DFT results

Task: estimate the r2SCAN+rVV10 result for Ce-doped m-Hf0.25Zr0.75O2 (P21/c), 3.12 cat% Ce (stress-free, one quasi-random Zr24Hf7CeO64 cell) (remark: not checked against measurements).
Answer: mean electronic dielectric constant 4.89

Task: estimate the transition-state theory on ωB97M-V//r2SCAN+rVV10 with a CCSD(T) cluster correction result for the etch step (*O)2Si(OH)2 + HF(g) + HF(g) → (*O)2SiF(OH) + HF(g) + H2O(g) (HF replacing OH, with a second HF as the proton's relay) on hydroxylated α-quartz SiO2(0001) surface with a geminal silanol density of 9.7 OH/nm² (1.44 nm² cell) (remark: r2SCAN+rVV10 missed its lab check on barriers; the products lie above the transition state).
Answer: log10 k_ads→TS (s⁻¹) at 25 °C, adsorbed state as reactant -2.5, log10 k_ads→TS (s⁻¹) at 250 °C, adsorbed state as reactant 3.5 and log10 k_ads→TS (s⁻¹) at 600 °C, adsorbed state as reactant 6.6